LDA gives the neutral germanium vacancy (VGe) (site 3 of 6) in SnGe6STe6 [Cm] (42-atom cell, from the pure elements) (remark: doubtful: it includes the strain energy of another functional's geometry) an energy of formation of 1.0 eV.
optB88-vdW predicts that a neutral Mg vacancy in Li2MgIrO4 [P2/m] (32-atom cell, from the pure elements) (remark: doubtful: it includes the strain energy of another functional's geometry) has an energy of formation of 5.5 eV.
r²SCAN predicts that a neutral Hf-on-Zr antisite (site 1 of 5) in HfZr5NbN7 [R3m] (42-atom cell, from the pure elements) has an energy of formation of 0.1 eV.
PBEsol gives a neutral C vacancy (next to 3 Ta and 3 W) in Ti2WTa2C5 [R3m] (40-atom cell, from the pure elements) an energy of formation of -0.4 eV.
PBEsol predicts that the neutral calcium vacancy (VCa) (3-fold site) in Ca3Ir2B [C2/c] (24-atom cell, from the pure elements) has an energy of formation of 2.3 eV.
r²SCAN predicts that the neutral palladium vacancy (VPd) in PdAl5 [I4/mcm] (48-atom cell, Al-rich) has an energy of formation of 1.5 eV.
r²SCAN gives the neutral nickel vacancy (VNi) in ScPdNi2 [P4/mmm] (32-atom cell, from the pure elements) (remark: doubtful) an energy of formation of 1.2 eV.
GAM predicts that the neutral cobalt vacancy (VCo) (6-fold site) in Co5NiS8 [I-4m2] (28-atom cell, from the pure elements) has an energy of formation of 1.5 eV.